interstitial O in a heterostructure of monoclinic HfO2(010) between Mo(110) electrodes, 6.2 Å from the electrode's outer plane at interface 1, in the monoclinic HfO2, 9.4×10¹³ per cm² by hybrid DFT (HSE06) (remark: one site in one model; the defect moves or rebonds away from this site) => number of electrons donated to the metal gate by the defect, Bader partitioning -0.81, O–Hf bond length, the shortest bond of the O atom 2.060 Å, Bader charge on O -1.36 e